Simulation summary

Q: What does harmonic transition-state theory on RPBE//rev-vdW-DF2 give for the reaction Ru(C2H5)Cp(CO)2* → Ru(C2H5)(CO)2* + (Cp)* on Ru(0001) precovered with 10.1 H per nm² (1.59 nm² cell) (remark: the barrier may be too high, as the path starts above the reactants' lowest state; the search may have missed a lower arrangement of the layer; DFT didn't follow the whole path; may be too fast, as any rise to the separated fragments isn't counted)?
A: The log10 of the forward rate constant in s⁻¹ (200 °C) is -2.8, the log10 of the forward rate constant in s⁻¹ (300 °C) is -0.1, the log10 of the forward rate constant in s⁻¹ (400 °C) is 1.8 and the log10 of the reaction probability per collision from the gas (300 °C, if the layer doesn't block it) is -19.6.

Q: What does r2SCAN give for Cl bound to the W vacancy in tetragonal WSi2 in I4/mmm (chlorine with 5 Si in its first coordination shell) (remark: rough, from a coarse k-mesh)?
A: The relaxation volume is 9.3 Å³.

Q: What does RPBE ΔSCF on r2SCAN+rVV10 geometries give for an O atom (in OH; bonded to H, and to 4 Cu of the surface) of the adsorbed product of the step H2O → OH* + H* (H2O dissociates at a bond to H) on bare Cu(100) slab (coverage = 0.99/nm2) (remark: not checked against measurements; the product may have lower forms)?
A: The core-level O 1s binding-energy shift (relative to O bonded to 2 H in gaseous H2O, after adding the adsorbate-free surface's work function) is -4.14 eV.

Q: What does PBEsol give for a single Rh adatom on the Ag(111) surface (remark: the same calculation in r2SCAN+rVV10 missed its lab check on barriers)?
A: The hopping diffusion barrier in the easiest direction is 0.050 eV.

Q: What does r2SCAN give for an O atom (bonded to 4 In; 2.63 Å from the defect) at an O vacancy (charge +2; the missing O was bonded to 3 In and 1 Zn; nearest metals In at 2.2 Å, In at 2.3 Å, Zn at 2.7 Å, In at 2.7 Å and In at 3.4 Å) in In-Zn-O in the amorphous phase (In:Zn at. ratio 5:1) (remark: such values missed their lab check; a learned potential made the glass)?
A: The quadrupole coupling C_Q of ¹⁷O is -1.94 MHz and the field-gradient asymmetry η is 0.22.

Q: What does PBEsol give for Re diffusion in bulk Rh (remark: the same calculation in r2SCAN missed its lab check; not relaxed in its magnetic state)?
A: The migration barrier of the pair of substitutional Re and a vacancy on Rh sites is 2.84 eV.

Q: What does r2SCAN molecular dynamics give for the N primary knock-on atom (PKA) in Si3N4 (β-Si3N4 structure, on a threefold axis, 3-fold coordinated by Si, 182-atom supercell at 0 K, PKA direction about 3° off a bond axis, pointing toward that neighbour, 3° from the nearest bond direction, 87° from the c axis, impact parameter 0.1 Å with the Si atom 1.7 Å ahead) (remark: not checked against measurements; a lower window of damage may have been missed; from the kinematics of one head-on collision with a free atom)?
A: The minimum Xe ion energy to give the threshold recoil (for any lasting damage) is 141 eV and the minimum electron energy to give the threshold recoil (for any lasting damage) is 252 keV.

Q: What does rev-vdW-DF2 give for the band of the bend of OH bonded to Si (the 2nd highest in wavenumber of 4 such; one mode per cell) at the reacting site after the step O-Ru(C5H5)* + HCOOH → O-Ru(O2CH)* + CpH (earlier: RuCp2 binds at O-H and loses Cp as CpH) on SiO2(101) (α-cristobalite, 4.9 single silanols/nm²) (cell area 1.6 nm²) (remark: not checked against measurements; the product may have lower forms)?
A: The infrared intensity (per cell, field normal to the surface) is 20 km/mol.

Q: What does HSE06 on r2SCAN+rVV10 geometries give for Sr/Ta co-substituted Pca2₁ ZrO2 (Sr on 3.12% of cation sites, Ta on 6.25% of cation sites) (zero stress, single Zr29Ta2SrO64 SQS, homogeneous polarization switching via Pbcm, O ions crossing the cation planes) (remark: not checked against measurements)?
A: The switching barrier is 157.0 meV per formula unit.

Task: estimate the r2SCAN result for an In atom (bonded to 5 O; 3.98 Å from the defect) at an O vacancy (charge 0; the missing O was bonded to 3 In and 1 Ga; nearest metals In at 1.7 Å, In at 2.3 Å, Ga at 2.5 Å, Ga at 2.8 Å and In at 2.8 Å) in amorphous In-Ga-Zn oxide (In:Ga:Zn = 2:3:1) (remark: such values missed their lab check, which had only other elements; a learned potential made the glass).
Answer: quadrupole coupling C_Q of ¹¹⁵In 187 MHz and field-gradient asymmetry η 0.50

Q: What does DD-RSH-CAM give for Li incorporated on the B sublattice (Li_B) in zinc blende BN?
A: The distance from the Li atom to its nearest neighbour, N (charge -2) is 1.73 Å and the displacement of the Li atom from the lattice site (charge -2) is 0.00 Å.

Task: estimate the PBEsol result for S diffusing interstitially in orthorhombic Si2N2O in Cmc21 (path: the lowest for long-range travel along one line, charge 0) (remark: a rival form or path lies close; not checked against measurements).
Answer: lowest principal value of the saddle's elastic dipole less the ground state's orientation average (positive if it expands the crystal) 2.1 eV, middle principal value of the saddle's elastic dipole less the ground state's orientation average (positive if it expands the crystal) 4.2 eV and highest principal value of the saddle's elastic dipole less the ground state's orientation average (positive if it expands the crystal) 22.9 eV

Q: What does PBEsol give for Gd-doped antipolar orthorhombic Pbca HfO2 with 6.25% Gd on the cation sites and 1.56% charge-compensating O vacancies on the O sites (on a (111) polar-phase template at +2% epitaxial strain, in its own energetically favored orientation, one Hf30Gd2O63 quasirandom configuration) (remark: not checked against measurements)?
A: The shortest edge of the pseudocubic cell is 5.092 Å, the middle edge of the pseudocubic cell is 5.109 Å and the longest edge of the pseudocubic cell is 5.264 Å.

Q: What does HSE06 give for Cr incorporated on the Si sublattice (Cr_Si) in 3C-SiC (3C polytype, charge +1, spin 1/2, about D2d symmetry, nucleus: C with 4 Si at 1.88 to 1.89 Å, 3.62 Å from the atom with the most spin, mean of 8 alike)?
A: The isotropic ¹³C hyperfine coupling a is 0.60 MHz, the axial ¹³C hyperfine coupling b (A∥ = a + 2b) is 0.50 MHz and the net spin on the atom (in its Voronoi cell) is 0.000 electrons.

Q: What does LDA give for Ca/Ta co-substituted Pca2₁ HfO2 (Ca on 3.12% of cation sites, Ta on 6.25% of cation sites) (stress-free, single Hf29Ta2CaO64 special quasirandom structure, lowest-barrier path found without constraints for polarization reversal in 32 formula units) (remark: not checked against measurements)?
A: The switching barrier is 55.9 meV per formula unit.

Q: What does BEEF-vdW on rescaled rev-vdW-DF2 geometries give for subsurface O migration toward the (111) surface of Pt (O adlayer at 4.2 at./nm² (2 at./cell), only the most weakly held atom starting below the surface, from its energetically preferred site within a depth of 2.15 Å to its preferred surface site) (remark: not checked against measurements)?
A: The overall barrier (without zero-point energy) is 0.11 eV.